[r2SCAN meta-GGA] magnesium zirconium nitride MgZr2N3 (space group Pnma, orthorhombic): optical transmission window width above the lowest-energy plasmon = 0.82 eV, photon-energy span of the hyperbolic band = 0.00 eV, CIE 1976 a,b chroma = 39, CIE L* = 47, red–green coordinate a* = 39, b* component in CIE L*a*b* color space = 0.0
[r2SCAN meta-GGA] CsKLiBiO3 (10-1) surface (space group P21/m, monoclinic): surface formation energy = 0.2 J/m²
[r2SCAN meta-GGA] Ba7Cd2Zn4Hf4O21 (space group Cmmm): calculated E_gap = 0.4 eV
[r2SCAN+rVV10] W2Si3As3TeS3 (space group P-6, hexagonal): elastic shear modulus = 23 GPa, elastic modulus = 58 GPa
[GW (G₀W₀@r2SCAN)] calcium gold oxide CaAu2O4 (space group I41/a, tetragonal), start: r²SCAN: calculated E_gap = 3.5 eV
[r2SCAN meta-GGA] titanium molybdenum nitride TiMo3N4 (space group Fmm2, orthorhombic): mass per unit volume = 8.21 g cm⁻³, atomization energy per atom = 5.95 eV atom⁻¹, DOS at EF = 0.35 per eV per atom
[Boltzmann equation in r2SCAN+rVV10] ordered CdSe0.8S0.2 (space group P3m1, trigonal): lattice thermal conductivity anisotropy ratio κ_max/κ_min at room temperature (BTE, r2SCAN) = 1.25, minimum over directions of the lattice thermal conductivity κl at room temperature from r2SCAN Boltzmann transport = 3.84 W/mK, mean relative phonon linewidth at room temperature (BTE, r2SCAN) = 2.37 %, lattice thermal conductivity (κxx + κyy + κzz)/3 at room temperature (r2SCAN, BTE) = 4.47 W/mK
[r2SCAN+rVV10] zirconium sulfide Zr2S3 (space group R-3, rhombohedral): signed spin polarisation of the current (majority +, minority −) = 0.00 %, RMS Fermi velocity vF,rms = 4.38 10⁵ m/s, min. plasma freq. over all directions = 1.53 eV, ρλ = 24.6 10⁻¹⁶ Ω m², best-axis ρλ product = 18.1 10⁻¹⁶ Ω m², resistivity–mean free path product along the least favorable axis = 89.3 10⁻¹⁶ Ω m²
[HSE06 hybrid DFT] Li-Zr-Pt-In compound LiZrPtIn (space group F-43m, cubic): calculated E_gap = 1.4 eV
[G₀W₀@r2SCAN] RbKBi2O6 (space group P4/mmm): quasiparticle band narrowing at the Fermi energy (G₀W₀ on top of r²SCAN) = -2 %, r2SCAN+G0W0 occupied QP bandwidth = 12.65 eV, G_0W_0(r²SCAN) QP spectral weight Z at the Fermi energy = 0.52
[Boltzmann equation in PET-MAD, on a structure that the potential relaxed and DFT didn't] LaTiSbO6 (space group P-6c2, hexagonal), temperature: 300: relative weight of the Wigner coherence term in κ_lat at room temperature (BTE with an ML interatomic potential) = 4.56 %, four-phonon scattering rate normalized to the total rate for heat-carrying phonons at room temperature (BTE with MLP force constants) = 4.3 %, phonon MFP at 50% of cumulative κL at room temperature from the Boltzmann transport equation with an MLIP = 31.1 nm, κL along a at room temperature (MLIP, BTE) = 6.15 W/mK, BTE-calculated LTC along the b axis at room temperature using a machine-learning force field (MLFF) = 6.15 W/mK, κph ∥ c (300 K, BTE, ML potential) = 6.84 W/mK
[AMSET (on r2SCAN's bands)] ScSbO4 (space group P2/c, monoclinic), wavelength: 193, thickness: 2000, diameter: 80, bias: 5, gap: HSE06, bands: semilocal: electron mobility in the photodiode = 84.9 cm²/(V s), μh (photodiode) = 7.6 cm²/(V s)